Calculated properties

PtSi (Pnma), (101) surface, outer planes as cut: Si/Si/Si/Si at depths of 0.0/0.7/1.5/2.2 Å, axes: 5.7 × 3.6 × 6.0 Å; RPBE//rev-vdW-DF2 (remark: not checked against measurements); work function φ 4.8 eV [expt.: PtSi (Pnma): work function = 5.4 eV (300 K)]
gas-phase reaction PCl2(OSiMe3) → PCl2 + OSiMe3; a collision-limit estimate on PBE0-D3(BJ) (remark: not checked against measurements); log10 of the upper-bound first-order rate constant (s⁻¹) in the high-pressure limit at 200 °C -25.7; log10 of the upper-bound first-order rate constant (s⁻¹) in the high-pressure limit at 300 °C -17.8; log10 of the upper-bound first-order rate constant (s⁻¹) in the high-pressure limit at 400 °C -12.2
cubic CuSe2, r2SCAN structure; r2SCAN + Boltzmann transport with a constant mean free path (remark: this method missed its lab check); weak-field ordinary Hall coefficient at 295 K 2.03 ×10⁻¹⁰ m³/C
gas-phase dissociative attachment (e + SiF(NH2)2 → NH2⁻ + SiF(NH2)); r2SCAN-D4//ωB97X-D3(BJ) (remark: not checked against measurements); reaction threshold energy from thermochemistry at 0 K 2.09 eV
amorphous 4:1:1 indium-gallium-zinc oxide, Zn atom (bonded to 3 O; to 4 O without the defect; 1.71 Å from the defect) at an O vacancy holding one H (charge -1; as H on metal; the missing O was bonded to 1 In and 2 Ga; nearest metals Zn at 1.7 Å, In at 1.8 Å, In at 2.3 Å, In at 2.4 Å and Ga at 3.5 Å); DFT (r2SCAN) (remark: not checked against measurements; a learned potential made the glass; metals trap two of the electrons, and in HSE06 such forms are almost never as stable as charge +1; without the cell's charged background, about 0.2 eV higher per unit of positive charge; with the core hole its sign may differ); initial-state contribution to the Zn 1s binding energy shift from the average over Zn atoms in the defect-free film 0.97 eV; Zn 1s binding energy shift without final-state effects, relative to the same atom in the absence of the defect 0.75 eV
the reaction N2H4* → NH2NH* + H* on Ir(111) precovered with 7.8 F per nm², 1.03 nm² cell; r2SCAN+rVV10//rev-vdW-DF2 (remark: not checked against measurements); reaction energy for separately adsorbed reactants and products 0.62 eV
clean amorphous InGaZnO4, O atom (bonded to C and Si, and to Ga of the surface) of intact adsorbed Si(OEt)4, coverage 0.86 per nm²; PBEsol ΔSCF on r2SCAN+rVV10 geometries (remark: its lab check passed, but had no case like this; one small patch, and a learned potential made the glass; at best metastable, as a reacted form is lower); oxygen 1s ionisation energy referred to the adsorbate-free surface's vacuum level after calibration against a single measured line 537.63 eV; O 1s CLS relative to the substrate component 1.54 eV
α-quartz SiO2 (P3221), C on Si's site next to interstitial Li, charge -1, atom: Li with 3 O at 1.74 to 2.32 Å, part of the defect; HSE06 ΔSCF on r2SCAN geometries (remark: such values missed their lab check, which had only other elements); Li 1s core-level shift with respect to the lithium interstitial in the +1 charge state -4.33 eV